Task: estimate the PBEsol ΔSCF on r2SCAN+rVV10 geometries result for a Si atom (in Cl2Si; bonded to 2 Cl, and to 3 N of the surface) of the adsorbed product of the step SiCl3* → SiCl2* + Cl* (earlier: Si2Cl6 dissociates at its bond to SiCl3; SiCl3 = trichlorosilyl) on bare β-Si3N4(0001) (coverage 0.67 per nm²) (remark: not checked against measurements; the surface is metastable, as it has a lower form; the product may have lower forms).
Answer: ΔE_B(Si 2p3/2) relative to Si coordinated by 3 Cl and one Si in Si₂Cl₆ gas -0.21 eV

Q: What does DFT (r2SCAN) give for the Mn–C complex, with Mn substituting for Al and C sitting off-center in the Ni vacancy, in cubic nickel monoaluminide (NiAl) (space group Pm3̄m, cubic) (CsCl type structure, 108-site supercell, 3.78 Å apart, on lattice sites 4.75 Å apart, sharing 1 host neighbour, C beside 1 Ni and 4 Al)?
A: The closest C-Ni contact is 1.95 Å and the C off-site displacement is 1.13 Å.

Q: What does DD-r2SCAN give for the (Cuᵢ + Y_{Hf}) complex in m-hafnium oxide (in its lowest form at each charge) (remark: not checked against measurements)?
A: The defect relaxation volume in charge state +1 at E_F = E_VBM is 13.5 Å^3 and the Ω_rel for q = +1 with E_F at the conduction-band minimum is 14.7 Å^3.

Task: estimate the hybrid DFT (HSE06) result for vanadium substituting for silicon next to fluorine substituting for carbon in 4H-silicon carbide (4H polytype, charge -1, spin 3/2, on the hexagonal site of Si and the quasi-cubic site of C, about Cs symmetry, nucleus: Si with 3 C at 1.86 to 1.93 Å, 2.77 Å from the atom with the most spin, mean of 2 alike) (remark: the isotropic part lacks core polarization).
Answer: isotropic HFCC of ²⁹Si -39.7 MHz and b(²⁹Si) (A∥ = a + 2b) -6.45 MHz

Task: estimate the hybrid DFT (HSE06) result for the Ge_{La} defect in hexagonal lanthanum oxide (charge -2, spin 1/2, about C1 symmetry, nucleus: O with 1 Ge at 1.98 Å and 5 La at 2.61 to 2.97 Å, 1.98 Å from the atom with the most spin) (remark: this charge is never the stable one).
Answer: spin-up minus spin-down p occupation in the atom's PAW sphere 0.029 electrons

Task: estimate the LAK with a full core hole on r2SCAN geometries result for an O atom (of a hydroxyl; neighbours Zn at 1.99 Å (which has 5 O), Zn at 2.03 Å (4 O), Zn at 2.15 Å (5 O); H at 0.967 Å; 0.97 Å from the defect) at interstitial H (charge +1; as a hydroxyl; nearest metals Zn at 2.2 Å, Zn at 2.3 Å, Zn at 2.5 Å, Zn at 2.8 Å and Zn at 2.9 Å) in amorphous indium zinc oxide with an atomic In:Zn ratio of 1:5 (1 eV broadening, energy scale calibrated to ZnO's measured peak) (remark: not checked against measurements; a learned potential made the glass).
Answer: cross section at the 1st of 5 maxima in the O K-edge NEXAFS spectrum 0.60 Mb, peak absorption cross section at the oxygen K edge (2nd peak out of 5) 0.83 Mb, oxygen K-edge X-ray absorption cross section at peak 3 of 5 1.12 Mb, photoabsorption cross-section σ at O K-edge peak 4 of 5 0.60 Mb and photoabsorption cross-section σ at O K-edge peak 5 of 5 0.47 Mb

Q: What does rev-vdW-DF2 give for subsurface interstitial S under the Si-terminated C49-TiSi2(021) surface (axes a < c < b, 1.2 S atoms/nm², most stable site 2.37 to 4.73 Å deep) (remark: this method missed its lab check on pure metals; the real surface would probably be partly covered by its own adatoms; metastable, as a structure with a displaced host atom lies over 1 eV lower)?
A: The E_abs(S) relative to gas-phase H₂S minus H₂ (negative = energetically favorable) is 4.32 eV and the energy with respect to surface-adsorbed S is 6.32 eV.

Task: estimate the DFT (r2SCAN) result for a Ga atom (bonded to 4 O; 3.62 Å from the defect) at an O vacancy holding one H (charge -1; as H on metal; the missing O was bonded to 1 Ga and 3 Zn; nearest metals Ga at 1.7 Å, Zn at 1.9 Å, Zn at 2.1 Å, Zn at 2.3 Å and Ga at 3.5 Å) in amorphous gallium zinc oxide with an atomic Ga:Zn ratio of 1:2 (remark: such values missed their lab check; a learned potential made the glass; metals trap two of the electrons, and in HSE06 such forms are almost never as stable as charge +1).
Answer: ⁷¹Ga quadrupole coupling C_Q (eQV_zz/h) 14.0 MHz and η_Q 0.79

Q: What does HSE06 on r2SCAN geometries give for an O atom (bonded to 2 Ga and 2 Zn; 3.58 Å from the defect) at an O vacancy (charge 0; the missing O was bonded to 1 In, 2 Ga and 1 Zn; nearest metals In at 1.6 Å, Ga at 2.0 Å, Zn at 2.1 Å, Ga at 2.2 Å and Zn at 3.6 Å) in amorphous In-Ga-Zn-O (In:Ga:Zn = 1:3:2) (remark: such values missed their lab check; a learned potential made the glass)?
A: The electric quadrupole coupling constant C_Q of the O-17 nucleus is 3.08 MHz.

Q: What does hybrid DFT (HSE06) give for the Ge_{As} defect in cubic ordered In₀.₂₅Al₀.₇₅As (space group P4̄3m, cubic) (an ordered alloy) (remark: not checked against measurements)?
A: The zero-phonon energy for electron capture at a centre of charge 0 is 1.72 eV, the structural relaxation energy after a defect of charge 0 captures an electron is 0.29 eV, the mean phonon energy E_ph for capture of an electron by the 0 charge state is 28 meV, the lower limit of the Huang-Rhys parameter for electron capture at q = 0 is 10.5, the classical activation energy for non-radiative electron capture by a centre of charge 0 is 1.75 eV and the PL peak position for radiative electron capture by the 0 charge state is 1.43 eV.

Task: estimate the r2SCAN + one-dimensional multiphonon theory with HSE06 coupling result for the (Liᵢ + Au_{Si}) complex in diamond cubic silicon (net spin 1 μB at charge -1 and 0 μB at charge -2) (remark: one charge would lose its carrier to a band; from an extrapolated curve; such values missed their lab check badly, and real capture can be far faster).
Answer: direct MPE electron capture cross section at 300 K (initial charge -1) 4.8e-19 cm²

Task: estimate the r2SCAN+rVV10//rev-vdW-DF2 result for SiH₃N(CH₃)₂* → SiH₂N(CH₃)₂* + H* on W-precovered, Si-terminated tetragonal WSi₂(112) (18.5 W/nm²) (1.24 nm² cell) (remark: the same calculation in rev-vdW-DF2 missed its lab check on clean surfaces' barriers; a pose with a barely broken bond is lower; an adsorbed state may be short-lived; it may split as it lands; the saddle has no imaginary mode on a rigid slab; the layer is metastable).
Answer: barrier height from the adsorbed reactant to the transition state 0.18 eV

Q: What does transition-state theory on RPBE//r2SCAN+rVV10 give for the etch step *ZnF + HF(g) → *ZnF-F + H (on 1 O), where F is shared with Zn (HF splitting its H-F bond; once the site has reacted with 1 HF) on clean w-ZnO(101̄0) (1.34 nm² cell) (remark: not checked against measurements; a barrierless path may exist; a higher saddle may lie on the way; a lower path may exist)?
A: The log₁₀[r(1 Torr, 600 °C)/s⁻¹] for reaction from the gas phase (r per free site) is 2.7, the log10 of the rate constant in s⁻¹ for reaction from the adsorbed state at 25 °C is 2.1, the log10 of the rate constant in s⁻¹ for reaction from the adsorbed state at 250 °C is 6.7 and the log10 of the rate constant in s⁻¹ for reaction from the adsorbed state at 600 °C is 9.2.

Task: estimate the HSE06 on r2SCAN+rVV10 geometries result for 6-layer MoS₂ stacked as AbA BcB CaC AbA CaC BcB (anion sites upper case, cation sites lower case) (sites lettered from the bottom, anions in capitals) (remark: not checked against measurements).
Answer: contribution of layer 5 from the bottom to the conduction band minimum 0.00 % and contribution of layer 6 from the bottom to the conduction band minimum 0.00 %

Q: What does DFT (r2SCAN) give for an O atom (bonded to 3 In and 1 Zn; 3.19 Å from the defect) at interstitial H (charge -1; as a hydroxyl; nearest metals In at 2.5 Å, In at 2.6 Å, In at 2.8 Å, In at 2.9 Å and In at 3.3 Å) in amorphous indium zinc oxide with an atomic In:Zn ratio of 1:2 (remark: not checked against measurements; a learned potential made the glass; metals trap two of the electrons, and in HSE06 such forms are almost never as stable as charge +1; includes a lasting rearrangement of the glass; without the cell's charged background, about 0.2 eV higher per unit of positive charge; with the core hole its sign may differ)?
A: The initial-state O 1s core-level binding energy shift relative to the O average in the defect-free film is -0.41 eV and the initial-state chemical shift of the O 1s XPS binding energy from the same atom's defect-free value is 0.12 eV.

Q: What does PBEsol ΔSCF on HSE06 geometries give for an N atom (bonded to 4 Ga at 1.94 to 1.96 Å; 3.2 Å from the defect's centre; 6.1 Å into the GaN from the interface at the N face (000-1) of GaN) at an N vacancy (charge 0; spin moment 1 μB; 6.2 Å into the GaN from the interface at the N face (000-1) of GaN) in a stack of pseudomorphic Al₀.₂₅Ga₀.₇₅N/GaN(0001) (remark: atoms' shifts narrowly missed their lab check; one small model of the interface; the alloy is an ordered stand-in; the mean of any spin-split line)?
A: The E_B(N 1s) − ⟨E_B⟩(N 1s inside defect-free GaN) is -0.13 eV.